DFT results

Crystal  System  Theory  Remark  IE shift vs. bare film (from bulk Ev, avg. of both faces) [eV]
freestanding (100)-oriented nonpolar Pbcn ZrO2 thin film with a thickness of 6 cation layers  1 adsorbed H2O per face per 29 Å² surface unit cell, indices based on a 5.0 × 5.6 × 5.2 Å unit cell  HSE06 on r²SCAN+rVV10 geometries  not checked against measurements; the Pbcn crystal isn't quite a minimum; the bare film is only metastable; sensitive to the arrangement of H  -0.59